Simulation summary

We ran DFT-r2SCAN on ordered Zr$_{0.5}$Ti$_{1.5}$Rh (P4mm, No. 99) and found that its mean Bader charge (Zr) is 0.60 e, its mean Bader charge (Ti) is 0.91 e and its mean Bader charge (Rh) is -1.61 e.
When Sc$_{2}$AlGe$_{2}$ (P4/mbm, No. 127) is calculated with DFT-r2SCAN, the mean Bader charge (Sc) is 1.46 e, the mean Bader charge (Al) is 0.90 e and the mean Bader charge (Ge) is -1.91 e.
We ran DFT-r2SCAN on Hf$_{3}$Co$_{8}$In (P3m1, No. 156) and found that its mean Bader charge (Hf) is 1.47 e, its mean Bader charge (Co) is -0.56 e and its mean Bader charge (In) is 0.09 e.
We ran r²SCAN+U on LiInNpCl$_{6}$ (P-31c, No. 163) and found that its mean Bader charge (Li) is 0.92 e, its mean Bader charge (In) is 0.87 e, its mean Bader charge (Np) is 2.36 e and its mean Bader charge (Cl) is -0.69 e.
We ran DFT-r2SCAN on Sc2Zr5Al (Amm2) and found that its mean Bader charge (Sc) is 1.17 e, its mean Bader charge (Zr) is -0.20 e and its mean Bader charge (Al) is -1.33 e.
When ordered Rb$_{0.625}$K$_{0.375}$H (R-3m, No. 166) is calculated with r²SCAN+rVV10, the mean Bader charge (Rb) is 0.77 e, the mean Bader charge (K) is 0.79 e and the mean Bader charge (H) is -0.77 e.
When Nb$_{3}$Ga$_{2}$ (P4/mbm, No. 127) is calculated with DFT-r2SCAN, the mean Bader charge (Nb) is 0.67 e and the mean Bader charge (Ga) is -1.00 e.
We ran DFT-r2SCAN on ScZr2Ag (Pmma) and found that its mean Bader charge (Sc) is 1.41 e, its mean Bader charge (Zr) is 0.03 e and its mean Bader charge (Ag) is -1.41 e.
We ran DFT-r2SCAN on Sr$_{3}$Pd$_{3}$Si$_{2}$ (Pnma, No. 62) and found that its mean Bader charge (Sr) is 1.33 e, its mean Bader charge (Pd) is -1.19 e and its mean Bader charge (Si) is -0.21 e.
We ran r²SCAN+rVV10 on AcPdSb (P6$_{3}$/mmc, No. 194) and found that its mean Bader charge (Ac) is 1.77 e, its mean Bader charge (Pd) is -0.87 e and its mean Bader charge (Sb) is -0.90 e.
We ran DFT-r2SCAN on ScNbAl$_{2}$ (P4/mmm, No. 123) and found that its mean Bader charge (Sc) is 1.32 e, its mean Bader charge (Nb) is -0.27 e and its mean Bader charge (Al) is -0.53 e.
When La$_{4}$GaSnO (Cmcm, No. 63) is calculated with DFT-r2SCAN, the mean Bader charge (La) is 1.33 e, the mean Bader charge (Ga) is -1.88 e, the mean Bader charge (Sn) is -2.00 e and the mean Bader charge (O) is -1.44 e.
When K2CuAuBr6 (I4/mmm) is calculated with r²SCAN+rVV10, the mean Bader charge (K) is 0.89 e, the mean Bader charge (Cu) is 0.68 e, the mean Bader charge (Au) is 0.47 e and the mean Bader charge (Br) is -0.49 e.
We ran DFT-r2SCAN on Y$_{10}$Ga$_{3}$Te$_{3}$ (P-62m, No. 189) and found that its mean Bader charge (Y) is 1.25 e, its mean Bader charge (Ga) is -2.32 e and its mean Bader charge (Te) is -1.84 e.
When TaNi$_{14}$Sn (P4/mmm, No. 123) is calculated with DFT-r2SCAN, the mean Bader charge (Ta) is 1.30 e, the mean Bader charge (Ni) is -0.14 e and the mean Bader charge (Sn) is 0.62 e.
We ran DFT-r2SCAN on indium antimonate (P2$_{1}$/c, No. 14) and found that its mean Bader charge (In) is 2.04 e, its mean Bader charge (Sb) is 3.11 e and its mean Bader charge (O) is -1.29 e.
We ran r²SCAN+rVV10 on K$_{2}$PbSnBr$_{6}$ (R3, No. 146) and found that its mean Bader charge (K) is 0.86 e, its mean Bader charge (Pb) is 1.20 e, its mean Bader charge (Sn) is 1.22 e and its mean Bader charge (Br) is -0.69 e.
We ran DFT-r2SCAN on Sr$_{2}$PdPtSn$_{4}$ (Amm2, No. 38) and found that its mean Bader charge (Sr) is 1.37 e, its mean Bader charge (Pd) is -0.98 e, its mean Bader charge (Pt) is -1.42 e and its mean Bader charge (Sn) is -0.09 e.
We ran r²SCAN+rVV10 on Sb$_{3}$AsS$_{6}$ (Cmc2$_{1}$, No. 36) and found that its mean Bader charge (Sb) is 1.28 e, its mean Bader charge (As) is 0.91 e and its mean Bader charge (S) is -0.79 e.
We ran DFT-r2SCAN on rhombohedral barium titanium oxide and found that its mean Bader charge (Ba) is 1.58 e, its mean Bader charge (Ti) is 2.29 e and its mean Bader charge (O) is -1.29 e.
We ran r²SCAN+rVV10 on LaCuTeS (R-3m) and found that its mean Bader charge (La) is 1.84 e, its mean Bader charge (Cu) is 0.26 e, its mean Bader charge (Te) is -0.85 e and its mean Bader charge (S) is -1.24 e.
We ran DFT-r2SCAN on Ti20Si12C (P2/m) and found that its mean Bader charge (Ti) is 1.19 e, its mean Bader charge (Si) is -1.82 e and its mean Bader charge (C) is -1.99 e.
We ran r²SCAN+U on Co2(SeO3)F2 (Pnma) and found that its mean Bader charge (Co) is 1.51 e, its mean Bader charge (Se) is 2.10 e, its mean Bader charge (O) is -1.17 e and its mean Bader charge (F) is -0.80 e.
We ran DFT-r2SCAN on Ta$_{2}$PdPt$_{6}$ (C2/m, No. 12) and found that its mean Bader charge (Ta) is 1.77 e, its mean Bader charge (Pd) is -0.26 e and its mean Bader charge (Pt) is -0.55 e.